First-principles data

We ran DFT (PBEsol) on cristobalite-type BAsO4 and found that its second-order elastic constant C33 is 105.4 GPa, its second-order elastic constant C44 is 48.05 GPa, its Poisson's ratio ν_H in the Hill approximation is 0.190, its longitudinal acoustic velocity (polycrystalline average) is 5.452 km s⁻¹, its polycrystalline shear wave velocity is 3.374 km s⁻¹ and its Debye characteristic temperature from elastic data is 489.2 K.
When trigonal In2AlAs3 (P-3m1) is calculated with DFT (PBEsol), the second-order elastic constant C33 is 96.14 GPa, the second-order elastic constant C44 is 37.30 GPa, the Poisson's ratio ν_H in the Hill approximation is 0.355, the longitudinal acoustic velocity (polycrystalline average) is 4.150 km s⁻¹, the polycrystalline shear wave velocity is 1.969 km s⁻¹ and the Debye characteristic temperature from elastic data is 238.6 K.
Measurements on W0.75Re0.25 (alloy, A2 (bcc), Im-3m) find a Debye temperature of 351 K (calorimetric, low-temperature limit). When tetragonal W3Re (P42/mmc) is calculated with DFT (PBEsol), the second-order elastic constant C33 is 608.0 GPa, the second-order elastic constant C44 is 107.5 GPa, the Poisson's ratio ν_H in the Hill approximation is 0.316, the longitudinal acoustic velocity (polycrystalline average) is 5.134 km s⁻¹, the polycrystalline shear wave velocity is 2.664 km s⁻¹ and the Debye characteristic temperature from elastic data is 355.1 K.
In experiments on SiO2 (amorphous), the transverse speed of sound is 3765 m/s (293 K, fused quartz). In experiments on SiO2 (amorphous, vitreous), the Poisson's ratio is 0.17 (298 K). In experiments on SiO2 (hexagonal), the Debye temperature is 602 K (from elastic constants). In experiments on SiO2 (phase not stated), the longitudinal speed of sound is 5.9 km/s (ceramic, density 2.63 g/cm3, plate impact tests). When beta-cristobalite SiO2 (I-42d) is calculated with DFT (PBEsol), the second-order elastic constant C33 is 83.76 GPa, the second-order elastic constant C44 is 21.28 GPa, the Poisson's ratio ν_H in the Hill approximation is 0.056, the longitudinal acoustic velocity (polycrystalline average) is 5.319 km s⁻¹, the polycrystalline shear wave velocity is 3.647 km s⁻¹ and the Debye characteristic temperature from elastic data is 478.1 K.